When a neutral P-on-N antisite in B2NP (P3m1) (36-atom simulation cell, with respect to the elemental phases) is calculated with GGA-PBEsol (remark: doubtful: it includes the strain energy of another functional's geometry), the defect formation energy is 0.76 eV.

We ran PET-OMat-S (machine-learned potential) on a neutral Zn vacancy (site 1 of 2) in MgCd2Zn3O6 (C2) (36-atom cell, from the pure elements) and found that its defect formation energy is 5.46 eV.

When a neutral Hg vacancy (site 1 of 2) in CdHgTe2 (R3m) (32-atom cell, from the pure elements) is calculated with PBE+D3 (remark: doubtful: it includes the strain energy of another functional's geometry), the defect formation energy is 1.22 eV.

When a neutral vacant Nb site (site 1 of 2) in ordered NbW0.5Mo0.5Se4 (Pmm2) (24-atom simulation cell, with respect to the elemental phases) is calculated with MACE-MPA-0 (machine-learned potential) (remark: doubtful: it includes the strain energy of another functional's geometry), the defect formation energy is 4.22 eV.